DFT results

| formula | symmetry | system | functional | remark | result |
|---|---|---|---|---|---|
| the aqueous cleavage of the Ge-Ge bond of GeH(GeH3)2-GeH3 (a cluster model of germanium) by HF with H3O⁺ | - | 3 further explicit waters, etchant at 1 mol/L, its parts already together, dissociative path | ωB97M-V/C-PCM//B3LYP-D4 | this method missed its lab check; a structure keeps a stray imaginary mode | ΔG(separated reactants → reactant complex) at 25 °C 54.0 kJ/mol |
| silicon | Fd3̄m, cubic | perfect 60° dislocation with an interstitial La at its core,, Burgers vector 1/2⟨110⟩, line along ⟨110⟩, glide plane (111), core structure: glide set, with a 5/7 ring and its core atoms paired along the line, one defect per 15.4 Å of line | dielectric-dependent r2SCAN hybrid on r2SCAN geometries | the same calculation in r2SCAN missed its lab check | segregation energy to the dislocation for charge state +1, sign chosen so that positive means attraction 4.34 eV |